At the r2SCAN+rVV10 level, monoclinic K3NaNp2S6 in C2/m, no. 12 shows an electron effective mass for density of states calculations of 13 m₀, an effective DOS N_c (T = 300 K) of 1.1e+21 cm^-3, an energy separation to the next conduction band of the same spin of 0.03 eV, an effective mass of holes of 16 m₀, a m_dh* of 16 m₀ and an effective density of states in the valence band at 300 K of 1.6e+21 cm^-3.